DFT results

compound & symmetry & theory & result & experiment \\
\hline
Cl8N4P4 & P-4, no. 81 & r2SCAN+D4 & ρ 1.87 g/cm3; ΔE vs. competing phases 20 meV per atom & Cl8N4P4 (Pnma): density = 1.98 g/cm³ (cyclic trimer) \\
LiOs & P-6m2, no. 187 & DFT-r2SCAN & bulk modulus K 164 GPa & - \\